DFT results

Ca2PdPt2 in Immm
functional: PBEsol with spin–orbit coupling
high-energy cut-off of the phonon spectrum: 30 meV

Bi2OSe2 in #129
functional: r²SCAN+rVV10
cell volume per atom: 23.9 A^3/atom

CsAuCl4 in C2/c
functional: r²SCAN+rVV10
r.m.s. amplitude of vibration of cesium parallel to the a axis at 298 K: 0.234 Å
rms vibrational amplitude of Cs in the b direction at 298 K: 0.179 Å
Cs c-axis RMS displacement at 298 K: 0.201 Å
r.m.s. amplitude of vibration of gold parallel to the a axis at 298 K: 0.181 Å
rms vibrational amplitude of Au in the b direction at 298 K: 0.155 Å
Au c-axis RMS displacement at 298 K: 0.157 Å

Cs3BiSe3 in #198
functional: r²SCAN+rVV10
mean on-site interatomic force constant (IFC) for Cs: 28 N/m
mean on-site interatomic force constant (IFC) for Bi: 137 N/m
mean on-site interatomic force constant (IFC) for Se: 65 N/m

Sc3SnB in #221
functional: r2SCAN meta-GGA
vibrational Helmholtz energy A_vib at 50 K: 45 meV per atom
vibrational Helmholtz energy A_vib at 100 K: 43 meV per atom
vibrational Helmholtz energy A_vib at 200 K: 28 meV per atom
vibrational Helmholtz energy A_vib at 298 K: 4 meV per atom
vibrational Helmholtz energy A_vib at 600 K: -109 meV per atom
vibrational Helmholtz energy A_vib at 1000 K: -318 meV per atom

ordered BeSiAs1.5P0.5 in #5, hole carriers
functional: r²SCAN with spin–orbit coupling
thermoelectric power at 300 K and a carrier density of 1e+18 cm⁻³: 456 μV/K
thermoelectric power at 300 K and a carrier density of 1e+19 cm⁻³: 268 μV/K
thermoelectric power at 300 K and a carrier density of 1e+20 cm⁻³: 121 μV/K
thermoelectric power at 300 K and a carrier density of 1e+21 cm⁻³: 42 μV/K

Sr2VS4 in #34
functional: r²SCAN+rVV10
mean phonon frequency ⟨ω⟩ for Sr atoms: 104 cm-1
mean phonon frequency ⟨ω⟩ for V atoms: 275 cm-1
mean phonon frequency ⟨ω⟩ for S atoms: 219 cm-1

K2S5 in P212121
functional: r²SCAN+rVV10 and r²SCAN
remark: signs depend on the cell's orientation
e14 coefficient: 0.06 C m⁻²
e25 coefficient: -0.07 C m⁻²
e36 coefficient: -0.01 C m⁻²

antiperovskite Sc3InN in Pm-3m, at 600 K
functional: r2SCAN meta-GGA
50% thermal conductivity accumulation frequency: 96 cm-1
90% thermal conductivity accumulation frequency: 212 cm-1

LaV3O9 in #20, hole carriers
functional: HSE06 with spin–orbit coupling
thermoelectric power at 300 K and a carrier density of 1e+18 cm⁻³: 706 μV/K
thermoelectric power at 300 K and a carrier density of 1e+19 cm⁻³: 508 μV/K
thermoelectric power at 300 K and a carrier density of 1e+20 cm⁻³: 311 μV/K
thermoelectric power at 300 K and a carrier density of 1e+21 cm⁻³: 124 μV/K

BaCaSn2O6 in Pmn21
functional: r2SCAN meta-GGA
centre of the most intense infrared absorption band: 276 cm-1
IR intensity of the most intense mode: 1003 km/mol
total infrared intensity: 7736 km/mol
maximum polar LO phonon wavenumber: 743 cm-1

orthorhombic perovskite BaTiO3
functional: r2SCAN meta-GGA
remark: has imaginary modes
high-frequency dielectric constant ε∞: 5.29
index of refraction (n): 2.30
Δn: 0.145
optical reflectivity at photon energies below Eg: 0.155
clamped-ion polarisability: 9.15 Å³ per formula unit
maximum polar LO phonon wavenumber: 720 cm-1
lab value: refractive index 2.395 (orthorhombic, at 589 nm, least principal value), size of the birefringence 0.115 (orthorhombic, single crystal, 273 K, n_a - n_b, orthorhombic axes, a polar); BaTiO3 (P4mm): electronic permittivity 5.76 (approximate, square of visible refractive index 2.4)